DFT results

Ni3Sc3AsP2 in #189
functional: PBE
magnetic moment: 0.00 Bohr magnetons per atom

LiKSb2O6 in #162
functional: HSE06
magnetic moment: 0.00 Bohr magnetons per atom

Ba2NI in #164
functional: r2SCAN+rVV10
magnetic moment: 0.00 Bohr magnetons per atom

LiV3O4 in Pm-3m
functional: r2SCAN+U
magnetic moment: 0.00 Bohr magnetons per atom

NbYC2 in #194
functional: r²SCAN
magnetic moment: 0.00 Bohr magnetons per atom

FeCs3O4 in #32
functional: r2SCAN+U
remark: the magnetic order is undecided
magnetic moment: 0.38 Bohr magnetons per atom

AgCs5As2 in #166
functional: r2SCAN+rVV10
magnetic moment: 0.00 Bohr magnetons per atom

AlCeF6 in #148
functional: r2SCAN+U
remark: the magnetic order is undecided
magnetic moment: 0.12 Bohr magnetons per atom

V2Sc3F15 in #6
functional: r2SCAN+U
magnetic moment: 0.00 Bohr magnetons per atom

lead monosulfide in #146
functional: PBE
magnetic moment: 0.00 Bohr magnetons per atom

double perovskite barium indium tantalate
functional: r2SCAN+rVV10
magnetic moment: 0.00 Bohr magnetons per atom

ordered Cs0.5Li0.5F in #62
functional: r²SCAN
magnetic moment: 0.00 Bohr magnetons per atom

copper aluminium disulphide in #14
functional: r²SCAN
magnetic moment: 0.00 Bohr magnetons per atom

lithium hexafluoromanganate(IV) in #136
functional: PBE
magnetic moment: 0.33 Bohr magnetons per atom

Mn16Nb6Si7 in #225
functional: r²SCAN
magnetic moment: 0.16 Bohr magnetons per atom

ThAc2O4Br2 in #139
functional: r2SCAN+rVV10
magnetic moment: 0.00 Bohr magnetons per atom

Fe2NiNa2O5 in #11
functional: r2SCAN+U
remark: the magnetic order is undecided
magnetic moment: 0.20 Bohr magnetons per atom

AlPtTh in #62
functional: r²SCAN
magnetic moment: 0.00 Bohr magnetons per atom

Mo2CrS4 in #12
functional: r2SCAN+rVV10
magnetic moment: 0.00 Bohr magnetons per atom

Hg6Bi2Te9 in #8
functional: r2SCAN+D4
magnetic moment: 0.00 Bohr magnetons per atom

Ti3HC2O2 in #164
functional: PBE
magnetic moment: 0.00 Bohr magnetons per atom

OsLiO4 in #12
functional: r²SCAN
magnetic moment: 0.00 Bohr magnetons per atom

POCl2F in #14
functional: r2SCAN+D4
magnetic moment: 0.00 Bohr magnetons per atom

Mn2F7 in #5
functional: r2SCAN+rVV10
magnetic moment: 0.00 Bohr magnetons per atom